First-principles data

With transition-state theory on optB88-vdW//r2SCAN+rVV10 (no better than guessing on published processes), we obtain for the initial uptake of PH3 with no inhibitor on bare buckled-dimer Ge(100)-p(2×2) vs a-SiO2 (4.1 OH/nm²) (at 10 Pa precursor) (remark: r2SCAN+rVV10 missed its lab check on sticking probabilities; first steps on ideal surfaces, not a film's selectivity; one patch of a glass that a learned potential made; the limits are for a further step that takes 1 s or no time; the slab has a lower form; this approach missed its lab check on selectivity; uptake on bare Ge may be too low) a lower limit of log10 of the uptake rate on bare Ge over that on SiO2 (400 °C) of 9.2, a lower limit of log10 of the uptake rate on bare Ge over that on SiO2 (500 °C) of 6.4, a lower limit of log10 of the uptake rate on bare Ge over that on SiO2 (600 °C) of 4.2, a upper limit of log10 of the uptake rate on bare Ge over that on SiO2 (400 °C) of 19.2, a upper limit of log10 of the uptake rate on bare Ge over that on SiO2 (500 °C) of 16.8 and a upper limit of log10 of the uptake rate on bare Ge over that on SiO2 (600 °C) of 15.0.